Simulation summary

We ran DFT-PBEsol on the Pt(Cu) defect (site 1 of 2) in NiCu6Zn (space group P4/mmm) (1 out of 24) and found that its substitution energy is -0.50 eV.
We ran DFT (r2SCAN) on In3BNP3 (space group Cm) and found that its elastic Debye temperature is 391.5 K.